α-AlLiO2(11-20) surface, 4.2-Å-thick slab by PBEsol+D3(BJ) → E_vac − E_VBM 5.32 eV
BiSbSe2Te (R3m, rhombohedral), isolated sheet, 3-layer by PBE+D3(BJ) → E_vac − E_VBM 5.23 eV